Calculated properties

rhombohedral SrAl2Sb2O7(0001) (space group R32, #155) / r²SCAN / surface energy per unit area 0.75 J m-2
Rh2As (space group Fm-3m), (111) surface / r²SCAN / surface energy per unit area 1.56 J m-2
Lu2FeAl3 (space group R-3m), (12-32) surface / r²SCAN / surface energy per unit area 1.62 J m-2
hexagonal intermetallic ZrRhSn(11-22) (space group P-62c, #190) / r²SCAN / surface energy per unit area 1.42 J m-2
monoclinic Cu6I5Br(110) (space group Cm, #8) / r2SCAN+rVV10 / surface energy per unit area 0.30 J m-2
orthorhombic potassium scandium fluoride KSc2F7(130) (space group Cmmm, #65) / r²SCAN / surface energy per unit area 0.48 J m-2
monoclinic strontium copper rhodium oxide Sr3CuRhO6(010) (space group C2/c, #15) / r²SCAN / surface energy per unit area 1.07 J m-2
tetragonal Ga2SiTe(102) (space group I-42d, #122) / r²SCAN / surface energy per unit area 0.72 J m-2